DFT results

formula  case  method  remark  result
β-Si3N4  silicon-site gold, charge -1, atom: N with 2 Si at 1.67 to 1.69 Å and 1 Au at 1.97 Å, 2.0 Å from the defect  r2SCAN ΔSCF  such values missed their lab check; the ground state's spin is unsure  N 1s core-level shift relative to the same site in the perfect crystal -1.19 eV; N 1s core-level shift with respect to the site-averaged pristine bulk value -1.49 eV; initial-state contribution to the N 1s core-level shift relative to the same site in the perfect crystal -0.49 eV; final-state contribution to the N 1s core-level shift relative to the same site in the perfect crystal -0.70 eV
α-cristobalite SiO2(101) with 4.9 single silanols per nm²  N atom (in Cl3H3MoN2; bonded to 2 H and N; donating an H bond to O) of the adsorbed product of the step O-MoCl4* + N2H4 → O-MoCl3(NHNH2)* + HCl (earlier: MoCl5 binds at O-H and loses Cl as HCl), coverage 0.61 per nm²  HSE06 ΔSCF on r2SCAN+rVV10 geometries  not checked against measurements; the product may have lower forms  chemical shift ΔE_b of the nitrogen 1s binding energy relative to nitrogen bonded to 2 hydrogen atoms and to nitrogen in N2H4 vapour -0.02 eV